First-principles data

Task: estimate the r2SCAN ΔSCF result for an O atom (of a hydroxyl; neighbours Ga at 2.01 Å (which has 5 O), In at 2.13 Å (5 O), In at 2.44 Å (6 O); H at 0.982 Å; 0.98 Å from the defect) at interstitial H (charge -1; as a hydroxyl; nearest metals Ga at 2.3 Å, Ga at 2.5 Å, In at 2.6 Å, Ga at 2.6 Å and In at 2.9 Å) in a-In-Ga-O (cation ratio In:Ga = 1:1) (remark: a learned potential made the glass; metals trap two of the electrons, and in HSE06 such forms are almost never as stable as charge +1; includes a lasting rearrangement of the glass; without the cell's charged background, about 0.2 eV higher per unit of positive charge).
Answer: O 1s BE shift vs. mean O BE of the defect-free film 0.85 eV

Q: What does r2SCAN ΔSCF on HSE06 geometries give for an O atom (bonded to 3 Zr at 2.07 to 2.24 Å; 2.3 Å from the defect's centre; 4.7 Å into the amorphous ZrO2 from the other interface) at an O vacancy (charge +2; 5.5 Å into the amorphous ZrO2 from the interface) in a stack of amorphous ZrO2 on amorphous Al2O3 (remark: atoms' shifts narrowly missed their lab check; one small model of the interface; includes a wider rearrangement of the stack)?
A: The O 1s CLS vs. the same atom with the defect absent is 0.57 eV.